Computed values

We ran r²SCAN on α-Tb (0001) (5.6 Å thick) and found that its density of electronic states g(E) within roughly 0.2 eV on either side of the Fermi level is 2.081 states/eV per atom, its spin polarization near EF is -21.84 % and its max. atomic spin moment ms is 6.113 μ_B.
When Co₃Pd₂ (110) (I4/mmm, No. 139) (5.5 Å thick) is calculated with GGA-PBEsol, the density of electronic states g(E) within roughly 0.2 eV on either side of the Fermi level is 1.216 states/eV per atom, the spin polarization near EF is -70.25 % and the max. atomic spin moment ms is 2.045 μ_B.
When Ga2CO (R3m) is calculated with WC, the density of electronic states g(E) within roughly 0.2 eV on either side of the Fermi level is 0.126 states/eV per atom.
We ran GGA-PBEsol on LiFeP (100) (P4/nmm, No. 129) (3.7 Å thick) (remark: doubtful) and found that its density of electronic states g(E) within roughly 0.2 eV on either side of the Fermi level is 0.960 states/eV per atom.